Relaxed structures from a DFT study of a neutral Sb atom on As's site in clean GaAs(001)-c(4×4)β, strained by −3.0% in its plane

They can include metastable forms and reference structures, such as a clean host or a free molecule. Learned potentials proposed many of the starting structures, and made any amorphous part.

A slab (As61Ga48H12Sb), relaxed in r2SCAN+rVV10 with the first 28 atoms held:
122
Lattice="10.9565 0 0 0 10.9565 0 0 0 32.5" pbc="T T F"
H 3.302 0.563 6
H 8.78 0.563 6
H 4.915 2.176 6
H 10.394 2.176 6
H 0.563 3.302 6
H 6.041 3.302 6
H 3.302 6.041 6
H 8.78 6.041 6
H 4.915 7.654 6
H 10.394 7.654 6
H 0.563 8.78 6
H 6.041 8.78 6
As 4.109 1.37 7.02
As 9.587 1.37 7.02
As 1.37 4.109 7.02
As 6.848 4.109 7.02
As 4.109 6.848 7.02
As 9.587 6.848 7.02
As 1.37 9.587 7.02
As 6.848 9.587 7.02
Ga 0 0 8.461
Ga 5.478 0 8.461
Ga 2.739 2.739 8.461
Ga 8.217 2.739 8.461
Ga 0 5.478 8.461
Ga 5.478 5.478 8.461
Ga 2.739 8.217 8.461
Ga 8.217 8.217 8.461
As 1.383 1.331 9.912
As 6.863 1.33 9.9
As 4.071 4.122 9.917
As 9.548 4.122 9.911
As 1.384 6.809 9.901
As 6.862 6.809 9.912
As 4.069 9.601 9.911
As 9.548 9.599 9.917
Ga 5.456 2.7 11.32
Ga 10.918 2.698 11.325
Ga 5.438 8.178 11.325
Ga 10.917 8.161 11.321
Ga 2.664 5.419 11.394
Ga 8.143 5.402 11.398
Ga 2.662 10.882 11.398
Ga 8.125 10.879 11.393
As 4.091 1.316 12.773
As 9.517 1.332 12.774
As 6.784 4.043 12.841
As 1.293 4.062 12.82
As 4.069 6.81 12.797
As 9.538 6.796 12.797
As 1.308 9.492 12.82
As 6.771 9.511 12.841
Ga 2.763 2.741 14.193
Ga 10.826 10.845 14.194
Ga 8.178 2.688 14.281
Ga 10.881 5.426 14.281
Ga 5.433 5.451 14.269
Ga 8.155 8.136 14.269
Ga 2.707 8.16 14.281
Ga 5.41 10.898 14.281
Sb 1.321 1.31 15.747
As 6.798 1.311 15.707
As 4.075 4.081 15.708
As 1.319 6.789 15.708
As 6.797 6.79 15.742
As 9.506 9.512 15.708
As 9.505 4.081 15.763
As 4.075 9.512 15.763
Ga 5.423 2.679 17.148
Ga 10.913 8.169 17.148
Ga 2.674 5.416 17.158
Ga 8.139 5.441 17.223
Ga 5.448 8.144 17.213
Ga 8.163 10.906 17.158
Ga 10.836 2.757 17.292
Ga 2.752 10.827 17.304
As 6.769 4.02 18.638
As 4.025 6.771 18.631
As 9.566 6.817 18.631
As 6.815 9.561 18.639
As 4.087 1.348 18.667
As 9.504 1.283 18.667
As 1.347 4.083 18.674
As 1.28 9.498 18.675
Ga 2.692 2.687 20.142
Ga 8.138 2.657 20.099
Ga 5.34 5.341 20.072
Ga 10.926 5.45 20.1
Ga 2.661 8.133 20.1
Ga 8.247 8.243 20.072
Ga 5.449 10.928 20.099
Ga 10.895 10.898 20.143
As 6.794 6.792 21.321
As 9.606 3.98 21.478
As 3.98 9.605 21.478
As 1.316 1.314 21.563
As 6.794 1.314 21.608
As 1.316 6.791 21.609
As 4.028 4.027 21.683
As 9.558 9.557 21.684
Ga 8.163 5.42 22.695
Ga 5.424 8.165 22.694
Ga 8.275 0.134 23.121
Ga 5.312 2.495 23.119
Ga 10.923 2.664 23.07
Ga 2.496 5.31 23.121
Ga 0.134 8.273 23.12
Ga 2.664 10.92 23.07
As 6.854 4.153 24.266
As 9.432 6.732 24.264
As 4.155 6.853 24.264
As 6.733 9.432 24.266
As 3.908 1.298 24.693
As 9.679 1.331 24.694
As 1.299 3.907 24.695
As 1.332 9.676 24.694
As 5.885 5.885 25.743
As 7.703 7.701 25.743
As 8.538 3.219 25.802
As 10.369 5.051 25.8
As 3.219 8.534 25.8
As 5.049 10.367 25.801
